crystal & space group & functional & formation energy from the elements [eV atom⁻¹] \\
\hline
ZrHfS4 & R-3m & MACE-MPA-0 (machine-learned potential) & -1.3 \\